According to rev-vdW-DF2, Cl-covered RuAl(100) surface with Al termination (atomic Cl adlayer) (slab area 1.07 × 10⁻¹⁴ cm² per cell) (remark: not checked against measurements) has an E_f per adsorbate at 0.9 nm⁻² (average, referenced to Cl2(g)) of -2.79 eV, an E_f per adsorbate at 3.7 nm⁻² (average, referenced to Cl2(g)) of -2.64 eV, an E_f per adsorbate at 5.6 nm⁻² (average, referenced to Cl2(g)) of -2.54 eV, an E_f per adsorbate at 7.4 nm⁻² (average, referenced to Cl2(g)) of -2.47 eV, an E_f per adsorbate at 9.3 nm⁻² (average, referenced to Cl2(g)) of -2.25 eV and an E_f per adsorbate at 10.2 nm⁻² (average, referenced to Cl2(g)) of -2.08 eV. According to r2SCAN+rVV10//rev-vdW-DF2, the reaction RuHCl(CO)3* → RuCl(CO)3* + H* on Ru(0001) (remark: the same calculation in rev-vdW-DF2 missed its lab check; a ligand is bound by another atom than usual) has an E_TS − E_IS, with the adsorbed reactant as initial state of 0.36 eV. At the ωB97M-V//r2SCAN+rVV10 level, the etch step (*Si)SiF3 + H2O2(g) → *Si(OH) + SiF3(OH)(g) (H2O2 breaking the last Si-Si back bond; once the site has reacted with 2 HF) on Si(100)-(2×1) slab fully H-capped at the dimers, one H per dimer atom (periodic surface cell, 1.18 nm² in area) (remark: not checked against measurements) shows an initial-state adsorption energy E_ads (negative values indicate binding) of -0.36 eV and an energy of reaction between the separated reactants and the separated products of -5.19 eV. According to B2GP-PLYP-D3(BJ)//ωB97X-D3(BJ), the gas-phase dissociative ionization e⁻ + SnCl(NMe2) → Sn(NMe2)⁺ + Cl + 2 e⁻ (remark: not checked against measurements) has a thermochemical onset at 0 K of 10.36 eV. According to r2SCAN+rVV10, the band of the O-H stretch of hydrogen-bonded OH bonded to two Hf (4 modes per cell) on aminated monoclinic HfO2(001), with 3.8 bridging NH2 and 3.8 bridging OH per nm² (computational cell 1.1 nm² in area) has a ⟨d⟩ of the stretching bonds of 0.997 Å, a k_∥ (Cartesian, interatomic, along the bond) of 33.3 eV/Å² and a H···O hydrogen bond distance of 1.70 Å. At the hybrid DFT (HSE06) level, gallium-site ruthenium in wurtzite gallium mononitride (P6_3mc) (energetically preferred configuration in each charge state) (remark: not checked against measurements) shows a ΔV_rel (q = +1, E_F = E_V) of 2.7 Å^3, a relaxation volume (charge state +1, electron reservoir at the CBM) of 8.8 Å^3, a strain derivative of the defect formation energy, dE_f/dε, for biaxial tension in the (001) plane, q = +1, E_F at the VBM of -88 meV/% and a first derivative of the defect formation energy with respect to tensile strain, [100] uniaxial stress, q = +1, Fermi level pinned at the top of the valence band of -30 meV/%. At the HISS level, an O vacancy holding two H in amorphous InGaZnO4 of low density (5.24 g/cm³) (mean over sites) (remark: a learned potential made the glass; not checked against measurements) shows a reaction energy per H atom for vacancy filling by H2 gas (negative if favourable), vacancy charge 0 empty and 0 filled, E_F at the conduction band minimum of -0.04 eV and a reaction energy per H atom for vacancy filling by H2 gas (negative if favourable), vacancy charge +2 empty and 0 filled, E_F at the conduction band minimum of -0.55 eV. At the hybrid DFT (HSE06) level, Ir substituting for Mo in free-standing monolayer 2H-MoSe2 (remark: such sites, shapes and spins missed their lab check) shows an overall spin moment when the charge is 0 of 1 Bohr magnetons, an Ir–Se bond length to the nearest neighbor (q = 0) of 2.44 Å, a Bader partial charge on the Ir atom, cell charge 0 of 0.02 e, an Ir–Se bond length to the nearest neighbor (q = -1) of 2.46 Å, a Bader partial charge on the Ir atom, cell charge -1 of 0.04 e and an Ir–Se bond length to the nearest neighbor (q = -2) of 2.42 Å. At the r2SCAN-D4//ωB97X-D3(BJ) level, the gas-phase bond fission of YHCl2 yielding YCl2 + H (remark: not checked against measurements) shows a bond dissociation energy D_0 of 2.93 eV. At the PBE0-D3(BJ)//ωB97X-D3(BJ) level, the gas-phase dissociation ZrHCl3 → ZrCl3 + H (remark: not checked against measurements) shows a bond dissociation energy D_0 of 2.80 eV. According to LAK + defect scattering theory, interstitial O in NbSi2 (P6222) (remark: not checked against measurements) has an isotropic average of the dilute-limit defect resistivity per at.% of 39.2 μΩ cm per at.%. At the transition-state theory on optB88-vdW//r2SCAN+rVV10 level, TaCl5 adsorbed on a full inhibitor layer of aniline (bound by aniline → C6H6N* + ½ H2; 2.6 per nm²) on bare molybdenum(110) (1.54 nm² slab cell, gas phase at 10 Pa) (remark: not checked against measurements; with estimated vibrations) shows a log10(equilibrium coverage) of the molecularly adsorbed species at 400 °C, as a fraction of sites and with reactions neglected of -6.9. At the DFT (r2SCAN) level, an O atom (bonded to 1 In and 3 Zn; 3.42 Å from the defect) at interstitial H (charge -1; as H on metal; nearest metals Zn at 1.6 Å, In at 2.0 Å, Zn at 2.3 Å, Zn at 2.8 Å and In at 3.3 Å) in indium zinc oxide (amorphous, 1 In per 2 Zn) (remark: such values missed their lab check; a learned potential made the glass; usually not the lowest form at this charge) shows a C_Q (e²qQ/h) of ¹⁷O of -2.44 MHz and a quadrupolar asymmetry parameter η_Q of 0.50. According to PBE0-D3(BJ), the gas-phase reaction Ga(NiPr2)3 → GaH(NiPr2)2 + iPrN=CMe2 (remark: not checked against measurements) has an enthalpy of activation at 298 K (one step) of 147.9 kJ mol⁻¹ and an entropy change from reactants to transition state at 298 K and 1 bar, one step of -18 J/(mol K). At the hybrid DFT (HSE06) level, an O vacancy with added F near the interface of amorphous Al2O3 on amorphous InGaZnO4 (6.4 Å into the amorphous InGaZnO4 from interface 1) (remark: one site in one model; the defect moves or rebonds away from this site; a lower structure may be missing; not checked against measurements) shows a reaction energy of passivation with F2 as the atomic reservoir, E_F at midgap of amorphous InGaZnO4 (negative if exothermic) of -2.02 eV and a passivation reaction energy at the midgap Fermi level of amorphous InGaZnO4, HF consumed and 1/2 H2 formed (negative if exothermic) of 0.88 eV. According to DD-r2SCAN, B on Si's site next to a vacancy of Si in 4H-SiC (P63mc) (on the hexagonal site of Si and the hexagonal site of Si, net spin 1 μB at charge 0 and 0 μB at charge -1) (remark: the same atoms are lower as another defect; may be a broken-symmetry spin state; the spin is unsure) has a trap level E_t − E_v (-1/0) of 1.03 eV and a trap depth E_c − E_t (-1/0) of 2.47 eV. According to hybrid DFT (HSE06), boron-site tin in cubic boron monophosphide (q = +1) (remark: from a small supercell, whose images affect the defect strongly) has a d(Sn–P) for the 4 closest P atoms of 2.31 Å and a radial force constant k_r between Sn and each of its 4 nearest P neighbours of 16.6 eV/Å². According to r2SCAN+rVV10, the etch step (*O)2TiF2 + HCl(g) → (*O)TiClF2 + *OH (HCl breaking the Ti-O back bond; once the site has reacted with 1 HF; Ti in place of the reacting Si atom; the site also has a dative bond to *OH) on α-cristobalite SiO2(101) with 4.9 single silanols per nm² (1.63 nm² cell) (remark: charges from the smooth valence density) has a sum of the Bader charges of the atoms from the gas phase (products adsorbed) of 0.14 e. According to transition-state theory on RPBE//r2SCAN+rVV10, the etch step (*Ge)(*Si)GeCl2 + Cl2(g) → (*Si)GeCl3 + *GeCl (Cl2 breaking the Ge-Ge back bond; once the site has reacted with 1 Cl2) on Cl-terminated Si0.5Ge0.5(100)-(2×1) with one Cl per dimer atom (at the Ge that starts bonded to Cl at 2.18, Cl at 2.27, Si at 2.44 and Ge at 2.52 Å, whose 2.52 Å bond breaks, 1.22 nm² cell) (remark: r2SCAN+rVV10 missed its lab check on barriers; a lower path may exist; includes the strain of a crowded layer; one random arrangement of the alloy) has a log base 10 of the number of barrier crossings per second per open site from the gas at 25 °C and 1 Torr of -20.5, a log base 10 of the number of barrier crossings per second per open site from the gas at 250 °C and 1 Torr of -10.6 and a log base 10 of the number of barrier crossings per second per open site from the gas at 600 °C and 1 Torr of -5.2. According to PW6B95-D3(BJ)//ωB97X-D3(BJ) (ωB97X-V for some structures), the gas-phase reaction MoOF4 + cyclo[CH2SiH2CH2SiH2] → MoO(CH2SiH2CH2SiH2F)F3 (second reactant: a molecular model of a carbosilane ring of two Si; surface modeled: a low-k organosilicate) (remark: not checked against measurements) has an enthalpic barrier at 298 K from infinitely separated reactants along the singlet reaction path of 81.3 kJ mol⁻¹. At the DFT (r2SCAN) level, a vacancy on the gallium sublattice in cubic gallium monophosphide (energetically preferred configuration in each charge state) (remark: not checked against measurements) shows an elastic dipole P at charge -3, Fermi level at the valence band maximum, with P_ij = P δ_ij (positive for expansion of the host) of -6.4 eV. At the LAK on r2SCAN geometries level, an O atom (bonded to 1 In, 1 Ga and 1 Zn; 2.44 Å from the defect) at an O vacancy holding two H (charge +2; as one H on metal and a hydroxyl; the missing O was bonded to 1 In, 1 Ga and 1 Zn; nearest metals Ga at 2.1 Å, Zn at 2.5 Å, In at 2.7 Å, Zn at 3.3 Å and Ga at 3.5 Å) in a-InGaZnO (In:Ga:Zn = 1:3:6) (remark: such values missed their lab check; a learned potential made the glass) shows a C_Q (e²qQ/h) of ¹⁷O of 4.10 MHz. At the DFT (PBEsol) level, layered hexagonal (held flat) AlN with Zn on 4.17% of the cation sites and Ta on 2.08% of the cation sites (stress-free, one quasi-random Al45Zn2TaN48 cell) (remark: not checked against measurements) shows an energy relative to the wurtzite phase of 176.1 meV per formula unit. According to rev-vdW-DF2, CH3O/IrSi(011), Si-terminated (axes b < a < c) (slab area 1.57 × 10⁻¹⁴ cm² per cell) (remark: not checked against measurements; the surface itself rearranges; may be far too high, as forms that rebuild the surface were set aside) has a ΔE_f per adsorbate at θ = 12.7 nm⁻² (ref. CH4(g), H2O(g), H2(g)) of 0.99 eV. At the LAK + Landauer transport level, the Σ3 (110)/(114)[1-10] asymmetric tilt grain boundary in fluorite NiSi2 (remark: the same calculation in r2SCAN missed its lab check on pure metals' clean boundaries) shows a RA product of 3.79 fΩ m², an average reflection probability R for electrons incident from the (110) grain of 66.4 %, an average reflection probability R for electrons incident from the (114) grain of 65.9 % and a ballistic Landauer conductance per unit area of 0.1747 ×10¹⁵ S/m². At the DFT (PBEsol) level, wurtzite GaN with Gd on 33.3% of the cation sites ((0001) film at +2% biaxial strain, one quasi-random Ga32Gd16N48 cell) (remark: not checked against measurements) shows a squared thickness-mode coupling factor k_t² of 11.7 %. According to ωB97X-D3(BJ), gaseous ZrHCl2⁻ (triplet, anion of: dichlorohydridozirconium) (remark: a ground state's spin is unsure) has a Hirshfeld charge of the zirconium atom of 0.01 e, a Hirshfeld charge of the hydrogen atom of -0.27 e, a Hirshfeld charge q(Cl) per atom of -0.37 e, a Hirshfeld spin population ρ_spin(Zr) of 1.87, a Hirshfeld spin population ρ_spin(H) of 0.04 and a Hirshfeld spin density on each chlorine atom of 0.04. At the harmonic transition-state theory on rev-vdW-DF2 level, the reaction Co(CH3C(O)CHC(CH2)O)(acac)* → Co(acac)* + CH3C(O)CHC(CH2)O* on Al/Co-terminated CoAl(110) (acac: acetylacetonate) (remark: this method missed its lab check on barriers; the program warned about an electronic state; the barrier may be far too high, as the path may not begin at the reactant's lowest pose; DFT didn't follow the whole path) shows a decadic logarithm of the forward rate coefficient in s⁻¹ at 200 °C of 6.3, a decadic logarithm of the forward rate coefficient in s⁻¹ at 300 °C of 7.6, a decadic logarithm of the forward rate coefficient in s⁻¹ at 400 °C of 8.4 and a log10 of the reverse rate constant in s⁻¹ at 300 °C, per site at unit coverages of 3.5. At the a mean-field microkinetic model on r2SCAN+rVV10//rev-vdW-DF2 (worse than guessing on published processes) level, an ABC-type thermal ALD process (A = Rh(CH2CHCH2)3, B = SiHCl3, C = H2) for RhSi on Si-terminated RhSi(011) in the MnP structure (lattice constants b < a < c) (doses: 10 Pa for 2 s then 100 Pa for 10 s then 100 Pa for 10 s, with 5 s purges) (remark: this model missed its lab check; growth from the precursor alone may be false; the precursor already loosens a ligand as it lands; the model has no sink for the precursor's carbon, so any that stays limits growth; self-limited growth, off the film's composition) shows a net growth per cycle (GPC) of Rh at 200 °C of 3.1 atoms/nm², a net growth per cycle (GPC) of Si at 200 °C of 0.28 atoms/nm², a net growth per cycle (GPC) of Rh at 300 °C of 3.0 atoms/nm² and a net growth per cycle (GPC) of Si at 300 °C of 1.4 atoms/nm². According to rev-vdW-DF2, CH2CHCH adsorbed on Si-terminated C54-TiSi2(111) has a nearest surface Si distance from adsorbate C of 1.84 Å, a nearest surface Ti distance from adsorbate C of 2.37 Å, a longest C-H bond length in the adsorbate of 1.10 Å and a r_max(C–C), adsorbate-internal bonds of 1.47 Å. According to HSE06 (relaxed in HSE06), O at an interstitial site in amorphous In-Ga-Zn oxide (In:Ga:Zn = 5:1:3 at. ratio) (at a site where it rests at charge 0 as a peroxide ion, with O bonded to Ga at 2.03 Å, Zn at 2.14 Å, In at 2.37 Å, and O bonded to Zn at 2.13 Å, Zn at 2.21 Å, In at 2.31 Å) (remark: a learned potential made the glass; not checked against measurements, and a related check on crystals missed; one site in one model) has a trap depth E_c − E_t (-1/0) of 0.38 eV, a trap depth E_c − E_t (-2/-1) of 0.95 eV, a trap level E_t − E_v (-2/0) of 1.57 eV, a trap level E_t − E_v (-1/0) of 1.85 eV and a trap level E_t − E_v (-2/-1) of 1.28 eV. According to r2SCAN+rVV10//rev-vdW-DF2, Nb3Cl8 (P-3m1) (remark: not checked against measurements; open d shells are described poorly without a U) has a harmonic-phonon reaction free energy for formation from solid Nb and Cl2 gas (200 °C, 1 bar) of -1.332 eV/atom, a harmonic-phonon reaction free energy for formation from solid Nb and Cl2 gas (300 °C, 1 bar) of -1.269 eV/atom and a harmonic-phonon reaction free energy for formation from solid Nb and Cl2 gas (400 °C, 1 bar) of -1.207 eV/atom.